Calculated properties

MS-B86bl predicts that the (101) surface of Ba8Ca [I4/mmm] (11.2 Å film) has a mean density of states in a window of roughly ±0.2 eV centred on E_F of 1.877 states/eV per atom.
HSE06 gives the (100) surface plane of Mg5Sb [Cmmm, #65] (film 6.6 angstroms in thickness) a mean density of states in a window of roughly ±0.2 eV centred on E_F of 0.378 states/eV per atom.
PBEsol predicts that a (010) film of Ni2GaP (about 8 Å thick (on the ordered crystal's own axes)) has a mean density of states in a window of roughly ±0.2 eV centred on E_F of 0.564 states/eV per atom.
r²SCAN gives a thin film exposing the (110) face of MgSc3Ir2 (thickness t ≈ 9 Å (ordered-cell indices), Pt substitution at the outermost Ir sites) (remark: doubtful) a mean density of states in a window of roughly ±0.2 eV centred on E_F of 0.654 states/eV per atom.